DFT results

compound, space group, functional, K–neighbour distance averaged over the 12 closest atoms [Å], Na–neighbour distance averaged over the 12 closest atoms [Å]
K2NaTaNb2O9, "Pm, No. 6", DFT-r2SCAN, 2.833, 2.820